At the DFT (PBE) level, B2 VRu shows a magnetic moment per atom of 0.29 Bohr magnetons per atom.
According to r2SCAN with the coupling to phonons, Pt5PbSi (space group P4/mmm) has an electronic heat capacity coefficient γel (r2SCAN functional) of 3.13 mJ/(mol K²).
At the phonons at Γ and the response to a field (r2SCAN) level, sodium tetratellurite (space group P-1, No. 2) shows a static dielectric constant used in AMSET of 17.6 and a polar phonon effective energy ħω_eff of 44 meV.
According to r2SCAN+rVV10, Ag2 K1 S4 Sb1 (space group I-42m, No. 121) has a computed electronic band gap of 0.59 eV.
At the DFT (r2SCAN) level, Hf1 O6 Pb2 Ti1 (space group I4mm, No. 107) shows a largest principal effective mass of holes of 1.08 m_e, an energy separation to the next band at the valence band maximum of 0.55 eV, a minimum CB to CB+1 separation ΔE_min around the CBM of 0.17 eV and a minimum VB1–VB2 splitting over states near the VBM of 0.45 eV.
At the hybrid DFT (HSE06) level, rubidium molybdenyl iodate (space group Pna2₁, No. 33) shows a computed electronic band gap of 3.75 eV. In the lab, it shows a band gap of 3.1 eV (approximate).
At the the learned potential PET-MAD, at its own relaxed structure and not DFT's level, Li4BiSb (space group Cmcm) shows a MLIP-relaxed volume of 20.77 Å3/atom, a ML-potential energy of formation for structures optimised with the same potential of -0.586 eV/atom and an energy relative to competing phases from a machine-learning potential at its own optimized geometries of 52 meV per atom.
According to DFT (PBE), Al4 Si1 Te4 (space group I-4, No. 82) has a density of 3.96 g cm⁻³, a signed distance to the hull of all other phases (positive above) of -5 meV per atom and a cohesive energy per atom of 3.45 eV/atom.
According to r2SCAN, for the best-conducting or the mean polarisation, niobium monotelluride (space group Fm-3m, No. 225) (wavelength: 633, thickness: 10) has a lowest plasmon energy (best-conducting or mean polarization) of 20.17 eV.
At the DD-r2SCANH with spin-orbit coupling level, Ba2 La1 Nb1 O6 (space group C2/m, No. 12) shows a computed electronic band gap of 5.43 eV.
At the DFT (r2SCAN) level, Au1 Na1 Pb1 (space group Imm2, No. 44) shows a formation enthalpy of -0.30 eV/atom.
According to a switching path (energies and Berry phases in r2SCAN+rVV10), HF·H₂O (space group P3, No. 143) has an ideal polarisation reversal field of 17.3 MV/cm.
According to r2SCAN+rVV10, KNaAl2S4 (space group I-4) has a density of 2.18 g cm⁻³, a signed distance to the hull of all other phases (positive above) of 43 meV per atom and a cohesive energy per atom of 4.16 eV/atom.
According to PBEsol, at 300 K with vibrations, skutterudite iridium triphosphide has an atomic volume at room temperature with phonon contributions (PBEsol) of 16.16 Å3/atom.
At the r2SCAN, from the optical spectrum level, B2 Cs1 Os2 (space group I4/mmm, No. 139) (wavelength: 633, thickness: 10) shows an ωp,intra of 3.59 eV.
At the PET-MAD level, the Cu2 Ni1 Zn1(111) surface (space group P4/mmm, No. 123) shows a H₂ dissociation TS energy from a machine-learning potential on structures it optimized of -0.56 eV, a ΔE_ads of undissociated H₂ (relaxed and computed with an ML potential) of -0.60 eV and a dissociative adsorption energy of H₂ with fragments on neighboring sites, relaxed and evaluated with a machine-learned potential of -1.23 eV.